Computed values

compound & system & theory & remark & result \\
\hline
amorphous In-Zn mixed oxide with a molar In-to-Zn ratio of 1:3 & Zn atom (bonded to 4 O; 3.36 Å from the defect) at an O vacancy holding one H (charge +1; as H on metal; the missing O was bonded to 4 Zn; nearest metals Zn at 1.9 Å, Zn at 2.0 Å, Zn at 2.1 Å, Zn at 2.7 Å and Zn at 3.4 Å) & LAK on r2SCAN geometries & such values missed their lab check; a learned potential made the glass & quadrupole coupling C_Q of ⁶⁷Zn 32.1 MHz \\
amorphous Ga-Zn mixed oxide with a molar Ga-to-Zn ratio of 1:5 & Zn atom (bonded to 4 O; 3.91 Å from the defect) at interstitial H (charge -1; as H on metal; nearest metals Zn at 1.6 Å, Zn at 1.7 Å, Zn at 2.4 Å, Zn at 2.4 Å and Zn at 3.0 Å) & HSE06 on r2SCAN geometries & such values missed their lab check; a learned potential made the glass; usually not the lowest form at this charge & quadrupole coupling C_Q of ⁶⁷Zn 26.8 MHz \\
amorphous In-Zn mixed oxide with a molar In-to-Zn ratio of 1:1 & Zn atom (bonded to 4 O; to 5 O without the defect; 2.55 Å from the defect) at an O vacancy (charge 0; the missing O was bonded to 2 In and 2 Zn; nearest metals In at 1.7 Å, In at 2.0 Å, Zn at 2.1 Å, Zn at 2.5 Å and In at 3.6 Å) & LAK on r2SCAN geometries & such values missed their lab check; a learned potential made the glass & quadrupole coupling C_Q of ⁶⁷Zn 18.9 MHz \\
amorphous In-Zn oxide (In:Zn = 1:2) & Zn atom (bonded to 4 O; 2.80 Å from the defect) at an O vacancy (charge +2; the missing O was bonded to 2 In and 2 Zn; nearest metals Zn at 2.1 Å, Zn at 2.3 Å, In at 2.4 Å, In at 2.4 Å and Zn at 2.8 Å) & HSE06 on r2SCAN geometries & such values missed their lab check; a learned potential made the glass; includes a lasting rearrangement of the glass & quadrupole coupling C_Q of ⁶⁷Zn 34.3 MHz \\
amorphous In-Zn mixed oxide with a molar In-to-Zn ratio of 1:5 & Zn atom (bonded to 4 O at 1.96 to 2.16 Å), pristine, quenched model 6 & r2SCAN with semicore states & such values missed their lab check; a learned potential made the glass & quadrupole coupling C_Q of ⁶⁷Zn -25.1 MHz \\
amorphous Ga-Zn mixed oxide with a molar Ga-to-Zn ratio of 2:1 & Zn atom (bonded to 3 O; to 4 O without the defect; 3.68 Å from the defect) at interstitial H (charge -1; as a hydroxyl; nearest metals Ga at 2.5 Å, Zn at 2.5 Å, Zn at 2.5 Å, Ga at 3.0 Å and Ga at 3.0 Å) & r2SCAN & such values missed their lab check; a learned potential made the glass; metals trap two of the electrons; includes a lasting rearrangement of the glass & quadrupole coupling C_Q of ⁶⁷Zn 51.2 MHz; field-gradient asymmetry η 0.66 \\
amorphous phase of In-Ga-Zn-O with 2:1:3 cation stoichiometry & Zn atom (bonded to 4 O; 3.50 Å from the defect) at interstitial H (charge +1; as a hydroxyl; nearest metals Ga at 2.5 Å, In at 2.5 Å, Ga at 2.8 Å, Zn at 2.9 Å and In at 2.9 Å) & r2SCAN & such values missed their lab check; a learned potential made the glass & quadrupole coupling C_Q of ⁶⁷Zn -19.0 MHz; field-gradient asymmetry η 0.65 \\
amorphous Ga-Zn mixed oxide with a molar Ga-to-Zn ratio of 1:2 & Zn atom (bonded to 3 O; to 4 O without the defect; 2.96 Å from the defect) at interstitial H (charge -1; as a hydroxyl; nearest metals Ga at 2.4 Å, Zn at 2.5 Å, Zn at 2.5 Å, Zn at 2.7 Å and Zn at 2.7 Å) & LAK on r2SCAN geometries & such values missed their lab check; a learned potential made the glass; metals trap two of the electrons, and in HSE06 such forms are almost never as stable as charge +1; includes a lasting rearrangement of the glass & quadrupole coupling C_Q of ⁶⁷Zn 60.1 MHz \\